Simulation summary

O interstitial defect in amorphous InGaZnO4, cooling rate = 270 K/ps, site-averaged value by HISS + transition-state theory with r²SCAN prefactors (remark: a learned potential made the glass; not checked against measurements; it may sooner change its charge at some sites; a lower hop is often missed) => log10 of the excess oxide-ion jump frequency per second via the lowest-barrier path, q = -2, at 100 °C 0.7, log10 of the excess oxide-ion jump frequency per second via the lowest-barrier path, q = -2, at 250 °C 4.2, log10 of the excess oxide-ion jump frequency per second via the lowest-barrier path, q = -2, at 400 °C 6.1